DFT-r2SCAN gives AlGaAs2(001) covered by MoNi4 an interfacial energy γ of 0.89 J/m^2.
HSE06 + SOC predicts that the CdTe0.3125S0.6875–Hg0.125Cd0.6875Mg0.1875Se heterointerface on a (001) CdS0.125Se0.875 substrate has a ΔE_c (Hg0.125Cd0.6875Mg0.1875Se relative to CdTe0.3125S0.6875) of -0.151 eV, a ΔE_v (CdTe0.3125S0.6875 relative to Hg0.125Cd0.6875Mg0.1875Se) of 0.322 eV, a calculated band gap E_g of CdTe0.3125S0.6875 of 1.306 eV and a calculated band gap E_g of Hg0.125Cd0.6875Mg0.1875Se of 1.476 eV.
r2SCAN+rVV10 with HSE06 band edges gives tetragonal CuGaSe2(110) on top of orthorhombic BaTiO3(010) a ΔE_v (CuGaSe2 relative to BaTiO3) of 2.97 eV and a ΔE_c (CuGaSe2 relative to BaTiO3) of 0.82 eV.
HSE06 + SOC gives the GaAs–Al0.6875Ga0.3125As0.9375P0.0625 heterointerface on a (001) GaAs substrate a ΔE_c (Al0.6875Ga0.3125As0.9375P0.0625 relative to GaAs) of 0.228 eV, a ΔE_v (GaAs relative to Al0.6875Ga0.3125As0.9375P0.0625) of 0.425 eV, a calculated band gap E_g of GaAs of 1.304 eV and a calculated band gap E_g of Al0.6875Ga0.3125As0.9375P0.0625 of 1.957 eV.